Simulation summary

formula & system & theory & remark & quadrupole coupling C_Q of ⁷¹Ga [MHz] \\
\hline
InGaZnO$_4$ (amorphous) & Ga atom (bonded to 4 O at 1.85 to 1.86 Å), no defects, quench #2 & LAK on r2SCAN geometries & such values missed their lab check; a learned potential made the glass & 20.5 \\